Calculations on Pt4GeSi3 (Pm, No. 6) with MACE-MPA-0 (machine-learned potential) yield a bulk modulus B of 182 GPa.

Calculations on CoPtTe2 (P-3m1, No. 164) with PET-OMat-S (machine-learned potential) yield a bulk modulus B of 104 GPa.

With PET-OMat-S (machine-learned potential), we obtain for Hf4CN3 (Pm-3m, No. 221) a bulk modulus B of 253 GPa.

With MACE-MPA-0 (machine-learned potential), we obtain for YScGaN3 (P3m1, No. 156) a bulk modulus B of 171 GPa.

Calculations on face-centered cubic copper with DFT (PBEsol) yield a bulk modulus B of 166 GPa. In experiments on it, the bulk modulus is 137.8 GPa.

With MACE-MPA-0 (machine-learned potential), we obtain for HfSc3N4 (Pm-3m) a bulk modulus B of 223 GPa.

Calculations on Ti2NiSi6 (Immm, No. 71) with SevenNet-l3i5 (machine-learned potential) (remark: doubtful: it relaxed to a cell whose proportions differ from the given one's by over 8%) yield a bulk modulus B of 129 GPa.

With bond-order (force field), we obtain for CdZn7Te8 (R3m, No. 160) a bulk modulus B of 53 GPa.